## gallium mononitride (GaN), silicon incorporated on the nitrogen sublattice, defect charge 0, electron spin 1/2, point symmetry ~C1
DFT-HSE06 results
total gallium spin population: 0.24 electrons
total nitrogen spin population: 0.35 electrons
total silicon spin population: 0.41 electrons

## indium gallium zinc oxide (InGaZnO$_{4}$) (P2/m, monoclinic), vacancy–gallium defect pair (V$_{\mathrm{In}}$–Ga$_{\mathrm{Zn}}$), Ga/Zn row ordering, q = -1, S = 1/2, In site with 6 O neighbors at 2.19 Å on average, near-Cs symmetry
DD-PBE0 on HSE06 geometries results
total gallium spin population: 0.00 electrons
total indium spin population: -0.01 electrons
total oxygen spin population: 1.00 electrons
total zinc spin population: 0.01 electrons

## β-Ga2O3 (C2/m), N on O's site next to N on O's site, charge -1, spin 1/2, on the O site with 3 Ga at a mean 1.87 Å and the O site with 3 Ga at a mean 1.87 Å, about C2h symmetry
r2SCAN on HSE06 geometries results
remark: this charge is never the stable one
total gallium spin population: -0.01 electrons
total nitrogen spin population: 0.96 electrons
total oxygen spin population: 0.05 electrons